When Na2Cd(CO3)2 (R-3) is calculated with r2SCAN, the magnetization M is 0.00 μB per atom.
When InOF (Fddd, No. 70) is calculated with r2SCAN, the magnetization M is 0.00 μB per atom.
When Mn2Co2NiSb2 (P-4m2, No. 115) is calculated with r2SCAN, the magnetization M is 1.46 μB per atom.
When PbTa2O6 (C2/c) is calculated with r2SCAN, the magnetization M is 0.00 μB per atom.